tetragonal Na2Sm3Hg2Tl2 in I4/mmm, no. 139; DFT (r2SCAN) (remark: 4f moments left out; the magnetic order is undecided); net magnetization 0.12 μ_B/atom
AgInTe2 in R-3m; DFT (r2SCAN); volumetric mass density 7.29 g/cc; energy relative to competing phases 115 meV per atom; cohesive energy (E_coh) 2.71 eV/atom; D(EF) 0.54 per eV per atom; vs expt.: AgInTe2 (I-42d): cohesive energy 2.68 eV per atom (mass spectrometry); AgInTe2 (chalcopyrite, I-42d): density 6.12 g/cm³ (X-ray)
orthorhombic Na4CdO3 in Imm2, no. 44; DFT (r2SCAN); average volume per atom 14.9 Å³ per atom
hexagonal TaBeB in P-6m2, no. 187; DFT (r2SCAN); 300 K resistivity of 8-nm-wide square nanowires calculated with the r²SCAN functional 74.8 uOhm cm
rhombohedral Sr2Cu2Tl in R-3m, no. 166, wavelength: 555, thickness: 10; DFT-PBEsol; b* 13; CIE 1976 a,b chroma 13; solar absorptance αs (flat surface) 34 %; visible light transmission (VLT) at 10 nm film thickness 45 %; hyperbolic bandwidth 0.00 eV; reflectivity difference ΔR between polarisations at λ = 555 nm 14 points
trigonal CdVSbO6 in P312, no. 149; a learned potential, which relaxed it where DFT didn't; volume of the structure optimised with an ML potential alone 11.86 Å³ per atom; E_form (relaxed and evaluated with an ML potential) -1.807 eV/atom; ML-predicted energy above hull at the ML-relaxed geometry 106 meV per atom
1T-ZrS2; r2SCAN+D4; electron density-of-states effective mass 2.17 m_e; minimum interband spacing to the next-higher band over near-edge electron states 2.11 eV; effective electron mass mn* in the direction of lowest mass 0.56 m_e; heaviest principal electron mass 2.16 m_e; interband spacing to the next-higher band at the electron band edge 2.31 eV; hole DOS mass 3.28 m_e
hexagonal Rb6HgTe4 in P6_3mc, no. 186; r2SCAN+rVV10; enthalpy of formation -1.09 eV/atom